Simulation summary

DFT-r2SCAN gives a (111)-oriented surface of Ba2O21Ta6Te2 [C2/m] (O-terminated, with O, Te, O, Ba and O beneath, from the bulk band edges) an ionization potential of 7.42 eV.